{"formula": "α-cristobalite SiO2(101) surface with 4.9 single silanol groups/nm²", "case": "reaction O-H* + Sn(OMe)4 → O-Sn(OMe)3* + MeOH (first ligand exchange), 1.63 nm² cell", "xc": "transition-state theory on HSE06-D3(BJ)//r²SCAN+rVV10 with a ωB97M-V cluster correction", "remark": "r2SCAN+rVV10 missed its lab check on barriers; the products lie above the transition state", "log10 k for the surface reaction of the adsorbed reactant (k in s⁻¹, 100 °C)": 6.8, "log10 k for the surface reaction of the adsorbed reactant (k in s⁻¹, 200 °C)": 8.0, "log10 k for the surface reaction of the adsorbed reactant (k in s⁻¹, 300 °C)": 8.7, "log10 k for the surface reaction of the adsorbed reactant (k in s⁻¹, 400 °C)": 9.3}